uncovered (111) face of CoSi₂ with a terminal silicon–cobalt–silicon trilayer, Cl atom (bonded to Si and Co of the surface) of reacted TiCl4 (split into Cl3Ti (on Co and Si) and Cl (on Co and Si)), adsorbed at a surface density of 0.91 × 10¹⁴ per cm² by r²SCAN ΔSCF on r²SCAN+rVV10 geometries (remark: its lab check passed, but had no case like this; other products may be lower) → E_B(Cl 2p3/2) (E_F = 0, calibrated to one experimental line) 198.92 eV
pristine MgO(100), Cl atom (bonded to Si, and to Mg of the surface) of intact adsorbed SiMe3Cl, adsorbed at a surface density of 0.71 × 10¹⁴ per cm² by PBEsol ΔSCF on r²SCAN+rVV10 geometries (remark: its lab check passed, but had no case like this; at best metastable, as a reacted form is lower) → Cl 2p3/2 binding energy (referenced to the vacuum level of the adsorbate-free surface, calibrated to one measured line) 204.81 eV
gaseous tetrachlorooxotungsten (WOCl4), Cl atom (bonded to W; one of 4 alike), isolated molecule by PBEsol ΔSCF on r²SCAN+rVV10 geometries (remark: its lab check passed, but lacked some of these elements) → Cl 2p3/2 XPS binding energy on the vacuum scale with single-line experimental calibration 206.02 eV, ΔBE(Cl 2p3/2) vs. Cl bonded to H in HCl(g) -1.37 eV
clean surface of InGaZnO₄ in the amorphous phase, Cl atom (in a molecule with no bond to the surface; bonded to 2 F) of intact adsorbed ClF3, adsorbed at a surface density of 0.86 × 10¹⁴ per cm² by HSE06 ΔSCF on r²SCAN+rVV10 geometries (remark: its lab check passed, but had no case like this; one small patch, and a learned potential made the glass; partly dissociated, with a bond stretched by over 18%; at best metastable, as a reacted form is lower; less sure, as electrons probably drifted into a level that the hole pulls down; a charge-transfer final state, so the main line may lie higher) → Cl 2p3/2 binding energy (referenced to the vacuum level of the adsorbate-free surface, calibrated to one measured line) 210.23 eV